Computed values

PBEsol predicts that Pt$_{4}$Ni$_{3}$CoSe$_{16}$ (space group #1) (remark: doubtful: it includes the strain energy of another functional's geometry) has a mixing enthalpy with respect to P1 CoPtSe$_{4}$ and P1 NiPtSe$_{4}$ of -2.461 meV atom⁻¹.
HSE06 gives Pt$_{2}$NiCoSe$_{8}$ (space group #1) (remark: doubtful: it includes the strain energy of another functional's geometry) a mixing enthalpy with respect to P1 CoPtSe$_{4}$ and P1 NiPtSe$_{4}$ of -17.24 meV atom⁻¹.